{"compound": "FeB-type titanium monosilicide", "system": "(100) surface plane, 9.8 Å thick", "method": "rVV10", "work function [eV]": 3.25}
{"compound": "Hf4AgZnAl4Ga2", "space_group": "P-1", "method": "PET-OMAD-S (machine-learned potential)", "mean atomic volume [Å³ per atom]": 16.7}
{"compound": "GaAl2As3", "space_group": "Imm2", "method": "PET-OMAD-S (machine-learned potential)", "formation energy from the elements [eV atom⁻¹]": -0.39}
{"compound": "zirconium dioxide", "system": "(100) slab, about 9 Å thick, with titanium in place of the outermost zirconium", "method": "PBE", "ionization potential [eV]": 5.97}
{"compound": "C54 TiSi2", "space_group": "Fddd", "system": "(010) surface, 8.2 Å film", "method": "PET-OMAD-S (machine-learned potential)", "specific surface energy [J m-2]": 2.20}
{"compound": "molybdenum ditelluride", "system": "2D sheet", "method": "HSE06", "calculated largest gap near EF [eV]": 1.473, "calculated energy gap between occupied and unoccupied states [eV]": 1.473}
{"compound": "Cd5SeTe4", "space_group": "R3m", "system": "(010) surface plane, 9.3 Å thick", "method": "PBE", "average nearest-neighbor distance [Å]": 2.761, "height difference between the highest and lowest nuclei in the film [Å]": 7.550, "shortest interatomic contact [Å]": 2.621}
{"compound": "Co6NiPdSi8", "space_group": "R3", "method": "PBEsol", "formation energy from the elements [eV atom⁻¹]": -0.65}
{"compound": "BST50", "space_group": "P4mm", "system": "N substituting for O (site 4 of 4), 4.17% N substitution", "method": "WC", "net μ_spin per cell [μ_B]": 1, "largest local magnetic moment (spin contribution) [μ_B]": 0.419}
{"compound": "ZrWAlC", "space_group": "P-6m2", "system": "Nb substituting for Zr, 1 in 8", "method": "r2SCAN", "average DOS within approximately ±0.4 eV of the Fermi level [states/eV per atom]": 0.469}
{"compound": "cobalt", "space_group": "Fm-3m", "system": "(110) surface plane, 11.0 Å thick", "method": "PBEsol", "net magnetic moment μ [μ_B/atom]": 1.67}
{"compound": "AgLiS", "space_group": "Cmcm", "system": "(100) surface plane, 9.0 Å thick", "method": "LDA", "ionization potential [eV]": 5.41}
{"compound": "HfTi2N3", "space_group": "P-3m1", "method": "PBE", "bulk elastic modulus [GPa]": 262}
{"compound": "Ru4AlGe3", "space_group": "Im-3m", "method": "PBE", "VRH shear modulus G [GPa]": 78.08, "VRH Young's modulus [GPa]": 208.7, "maximum zone-centre phonon frequency ω_max of the modelled cell [cm^-1]": 301.9, "ΔH_mix relative to RuGe (Pm-3m) and RuAl (Pm-3m) [meV atom⁻¹]": -20.89, "Poisson's ratio νH in the Hill approximation": 0.336, "longitudinal acoustic velocity (polycrystalline average) [km/s]": 5.689}
{"compound": "PbSnO2", "space_group": "Pmma", "system": "sheet, 2 layers", "method": "r2SCAN+rVV10", "EA [eV]": 2.84}
{"compound": "InGaPSb", "space_group": "R3m", "system": "neutral interstitial H atom, 28-atom host supercell, chemical potentials taken from the elemental phases", "method": "r2SCAN+SOC", "remark": "doubtful: it includes the strain energy of another functional's geometry", "formation energy [eV]": 0.57}